We ran r2SCAN meta-GGA on a metal with a share of the trapped electrons at an O vacancy (charge 0) in amorphous InGaZnO4 (cooled at 3 K/ps) (remark: such values missed their lab check; a learned potential made the glass; some sites may ionize in a larger cell; some sites include a lasting rearrangement of the glass) and found that its size of the quadrupole coupling C_Q of ⁶⁷Zn (mean over 11 sites where that is Zn) is 16.2 MHz, its size of the quadrupole coupling C_Q of ⁶⁷Zn (lowest of 11 sites where that is Zn) is 11.0 MHz, its size of the quadrupole coupling C_Q of ⁶⁷Zn (highest of 11 sites where that is Zn) is 22.9 MHz and its scatter (1σ) of the size of the quadrupole coupling C_Q of ⁶⁷Zn (over 11 sites where that is Zn) is 4.1 MHz.